Computed values

## single aluminum vacancy near the interface of fully strained Al0.25Ga0.75N on (0001)-oriented GaN, depth 1.6 Å in Al0.25Ga0.75N from interface 1, GaN Ga-face (0001) contacting Al0.25Ga0.75N, bonded to 4 N
TASK results
remark: one site in one model; the defect moves or rebonds away from this site; the same calculation in HSE06 missed its lab check
effective correlation energy U_eff at charge state +3: 1.17 eV